At the HSE06 level, Hg2Ge2As3P (C2, monoclinic) shows a calculated band gap of 0.00 eV.

At the band alignment (HSE06, as a correction to r2SCAN) level, monoclinic BiSrO3(010) (remark: about 0.4 eV more on a face of like energy) shows a barrier for electrons from GaAs by HSE06 of -0.04 eV.

At the r2SCAN level, V5Ba5O14(01-12) (P-3m1, trigonal) (remark: may be polar) shows a surface energy of 0.95 J/m².

At the the study of doping limits (r2SCAN, against HSE06's band edges) level, stannite CdCu2SiTe4 shows a n-type doping limit below the conduction-band bottom of 0.703 eV and a p-type doping limit above the valence-band top of -0.05 eV.

According to r2SCAN+rVV10, the (100) surface of Nb3Ge (P42/n) has a surface energy of 2.59 J/m².

According to r2SCAN+rVV10, Sn7RhAg16Te8S16 (P1, triclinic) has a largest atomic moment of 0.28 μB, a magnetisation of 0.00 T and a lead of parallel spins over the best other order of -10 meV per magnetic atom.

At the the study of adsorption in HSE06+D4 (starting from r2SCAN's structures) level, TiHf3N4(01-18) (R-3m, rhombohedral) shows an adsorption energy of H by HSE06+D4 of -0.75 eV.

At the r2SCAN+U level, Mo2CrLiO8 (P-1, triclinic) (element: O, face: (0 0 1)) shows an energy of a vacancy of O in a face of 3.30 eV.

According to band alignment in G0W0 (on r2SCAN's bands), GeSe3(100) (P21/m, monoclinic) (remark: about 0.5 eV less on a face of like energy; the crystal distorts in a learned potential) has a margin for making hydrogen at pH 7 by G0W0 of -0.36 eV and a limiting margin for splitting neutral water by G0W0 at the most stable face of -0.36 eV.

At the r2SCAN+rVV10 level, cubic BaCl2 (Fm-3m) shows a formation energy of -3.01 eV per atom. When BaCl2 (Pnma) is measured, the formation enthalpy is -858.6 kJ/mol.

At the r2SCAN+U level, V4CaO10 (Pmm2, orthorhombic) shows a formation energy of -2.56 eV per atom.

At the r2SCAN level, Ni7Si(111) (Fm-3m, cubic) (remark: on the Ni side of (111), next to Ni) shows a barrier to splitting adsorbed H2O in r2SCAN of 0.89 eV, a barrier to splitting gaseous H2O in r2SCAN of 0.49 eV, an energy of H2O's fragments side by side in r2SCAN of -0.75 eV and a transition-state energy for splitting H2O in r2SCAN of 0.491 eV.